Calculated properties

Si(100)-(2×1), with one OH and one H on each dimer, and every OH on the same side of the row versus methylated amorphous SiO2 (a model of SiOCH), with 2.8 Si-CH3 and 1.4 OH per nm², initial uptake of tricarbonyl(2,3-dimethylbutadiene)ruthenium with no inhibitor, precursor at 10 Pa by transition-state theory on ωB97M-V//r2SCAN+rVV10 (no better than guessing on published processes) (remark: r2SCAN+rVV10 missed its lab check on sticking probabilities; first steps on ideal surfaces, not a film's selectivity; one patch of a glass that a learned potential made; the limits are for a further step that takes 1 s or no time; the slab may have a lower form; this approach missed its lab check on selectivity; uptake on SiOCH may be too low) => lower limit of log10 of the uptake rate on hydroxylated Si over that on SiOCH (250 °C) -2.9, lower limit of log10 of the uptake rate on hydroxylated Si over that on SiOCH (350 °C) -2.2, upper limit of log10 of the uptake rate on hydroxylated Si over that on SiOCH (250 °C) -1.3, upper limit of log10 of the uptake rate on hydroxylated Si over that on SiOCH (350 °C) 0.6
TiN(100) (clean surface), reaction Ru(EtCp)(NC4H4) → Ru(EtCp)* + NC4H4* (Ru(EtCp)(NC4H4) = (ethylcyclopentadienyl)(pyrrolyl)ruthenium) at a full inhibitor layer of butanethiol (bound by BuSH → C4H9S* + ½ H2; 5.6 per nm²), in-plane cell area 1.78 nm², pressure of the gas 10 Pa by transition-state theory on rev-vdW-DF2//r2SCAN+rVV10 (remark: not checked against measurements; from a constrained structure, not a true saddle; its electronic state is in doubt; the inhibitors move aside, over an unknown barrier; the reference layer relaxed to a lower form; with estimated vibrations) => decadic logarithm of the rate coefficient in s⁻¹ for reaction out of the adsorbed state at 250 °C -55.5
amorphous Al2O3 with 7.2 OH per nm², carrying the product of O-H* + MoCp2H2 → O-MoH2(C5H5)* + CpH, reaction MoH2(C5H5)* + H2 → MoH3* + CpH, simulation cell cross-section 1.11 nm² by r2SCAN+rVV10 (remark: not checked against measurements; a lower path may exist; a spin crossing wasn't calculated; one patch of a glass that a learned potential made; the slab has a lower form) => surface reaction barrier starting from the adsorbed state 1.32 eV, transition-state energy referenced to the reactants at infinite separation 1.21 eV
amorphous HfO₂ with 6.7 OH per 100 Å² of surface, reaction O-H* + Hf(NMe2)4 → O-Hf(NMe2)3* + HNMe2 (Hf(NMe2)4 = tetrakis(dimethylamido)hafnium) at a full inhibitor layer of pinacolborane (bound by HBpin + H* → BC6H12O2* + H2; 3.3 per nm²), less one molecule per cell,, simulation cell cross-section 1.19 nm² by r2SCAN+rVV10 (remark: not checked against measurements; a surface atom is drawn up, over an unknown barrier; an unconfirmed saddle; one patch of a glass that a learned potential made) => transition-state energy referenced to the reactants at infinite separation 1.82 eV, surface reaction barrier starting from the adsorbed state 2.74 eV, change in transition-state energy on inhibition, inhibited minus uninhibited, most favourable site on each surface 3.87 eV